DFT results

1. WMoS₂Te₂ [P3m1, #156], (0001)-plane biaxial strain: +4.5%: PBE+D3(BJ) cell length a 3.468 Å, lattice parameter c 12.59 Å, density ρ 7.584 g/cc, mean distance to the closest neighbouring atom 2.552 Å, smallest first-neighbour distance of tellurium 2.734 Å, distance from tellurium to the furthest atom in its first coordination sphere 2.739 Å
2. LiZn₂O₃ [C2/c, #15], uniaxially strained by -2.4% along [010], zero transverse strain: PBEsol E_strained − E_unstrained 3.699 meV per atom, axial stress under uniaxial loading (tensile positive) -5.811 GPa
3. In₂Ga₃AlN₆ [Cm, #8], (001)-plane biaxial strain: +3%: LDA calculated lowest direct bandgap 0.987 eV
4. MgCu2-type ScAl₂: WC average DOS within approximately ±0.2 eV of the Fermi level 0.637 states/eV per atom
5. Ga₇AlP₃As₅ [Cm, #8]: PET-OMAD-S+D3(BJ) (machine-learned potential) (remark: without LO-TO splitting) highest optical phonon frequency at Γ 429 1/cm
6. Sr2HfPbO6 [Fm-3m]: PBE (remark: doubtful) directionally averaged hole effective mass (harmonic mean) 1.284 m₀
7. NbVO₅ [Cm, #8], (010)-plane biaxial strain: +1.2%: PBEsol volume 13.2 Å3/atom
8. HfZr₂VTe₈ [P3m1, #156]: PBE average DOS within approximately ±0.4 eV of the Fermi level 0.470 states/eV per atom, spin polarization ratio near the Fermi energy 36.10 %, largest local magnetic moment (spin contribution) 1.453 μB